DFT results

With OFR2, we obtain for orthorhombic CrMnAs<sub>2</sub> (chromium manganese arsenide) [Pmn2<sub>1</sub>, orthorhombic] a V/N of 15.4 Å³ per atom.